C on O's site near the interface of amorphous SiO2 on amorphous InGaZnO4 (model 2), 1.7 Å into the amorphous SiO2 from interface 1 / DFT-r2SCAN (remark: one site in one model; a metastable level in HSE06; includes a wider rearrangement of the stack; an unsure charge correction; the same calculation in HSE06 missed its lab check) / +4/+3 trap level above the valence band edge of amorphous InGaZnO4: 1.17 eV / +3/+2 trap level above the valence band edge of amorphous InGaZnO4: 1.07 eV
N on O's site near the interface of amorphous Al2O3 on amorphous InGaZnO4, 0.6 Å into the amorphous InGaZnO4 from interface 2, at a site bonded to 1 Al + 1 Ga + 1 In / TASK (remark: one site in one model; one charge is only metastable; the glass itself may hold the carrier; includes a wider rearrangement of the stack; not converged with the cell's size; an unsure charge correction; the same calculation in HSE06 missed its lab check) / +2/+1 trap level above the valence band edge of amorphous InGaZnO4: -0.70 eV